| compound | symmetry | case | functional | remark | result |
|---|---|---|---|---|---|
| MoNiP<sub>2</sub> | P6<sub>3</sub>/mmc | carbon at an interstitial site | r²SCAN | - | binding energy of a single interstitial C atom -3.72 eV; change in cell volume induced by one extra carbon atom 10.8 Å^3; change in total cell magnetisation on addition of one carbon atom 0.00 μB |
| Ti<sub>3</sub>Pt<sub>7</sub> | C2/m | carbon at an interstitial site | r²SCAN | - | binding energy of a single interstitial C atom -1.42 eV; change in cell volume induced by one extra carbon atom 7.0 Å^3; change in total cell magnetisation on addition of one carbon atom 0.00 μB |
| IrZn<sub>15</sub> | P-6m2 | carbon at an interstitial site | r²SCAN | sensitive to the k-mesh | binding energy of a single interstitial C atom -3.07 eV |
| Fe<sub>3</sub>AlSi<sub>2</sub> | P4/mmm | carbon at an interstitial site | r²SCAN | - | binding energy of a single interstitial C atom -2.01 eV; change in cell volume induced by one extra carbon atom 10.1 Å^3; change in total cell magnetisation on addition of one carbon atom 0.00 μB |
| Ca<sub>2</sub>Hf<sub>7</sub>O<sub>16</sub> | R-3 | carbon at an interstitial site | r²SCAN | - | binding energy of a single interstitial C atom -5.41 eV; change in cell volume induced by one extra carbon atom 10.1 Å^3; change in total cell magnetisation on addition of one carbon atom 0.00 μB |
| luzonite-type In<sub>3</sub>GaAs<sub>4</sub> | P-43m | carbon at an interstitial site | r2SCAN+rVV10 | - | binding energy of a single interstitial C atom -4.70 eV; change in cell volume induced by one extra carbon atom 22.8 Å^3; change in total cell magnetisation on addition of one carbon atom 1.93 μB |
| Ta<sub>3</sub>Ru<sub>5</sub>B<sub>2</sub> | P4/mbm | carbon at an interstitial site | r²SCAN | - | binding energy of a single interstitial C atom -1.81 eV; change in cell volume induced by one extra carbon atom 8.2 Å^3; change in total cell magnetisation on addition of one carbon atom 0.00 μB |
| Ca<sub>5</sub>Ni<sub>2</sub>Sb | I4/mcm | carbon at an interstitial site | GGA-PBEsol | - | binding energy of a single interstitial C atom -0.07 eV; change in cell volume induced by one extra carbon atom 9.3 Å^3; change in total cell magnetisation on addition of one carbon atom 0.00 μB |
| Mg<sub>2</sub>TeSe | R3m | carbon at an interstitial site | r2SCAN+rVV10 | - | binding energy of a single interstitial C atom -4.95 eV; change in cell volume induced by one extra carbon atom 15.9 Å^3; change in total cell magnetisation on addition of one carbon atom 2 μB |
| hexagonal SrLaNi8B2 | #191 | carbon interstitial (C(i)) | r²SCAN | - | binding energy of a single interstitial C atom -0.54 eV; change in cell volume induced by one extra carbon atom 9.6 Å^3; change in total cell magnetisation on addition of one carbon atom 0.00 μB |
| Sr<sub>3</sub>W<sub>2</sub>O<sub>9</sub> | C2/c | carbon at an interstitial site | r²SCAN | with the framework broken | binding energy of a single interstitial C atom -4.59 eV |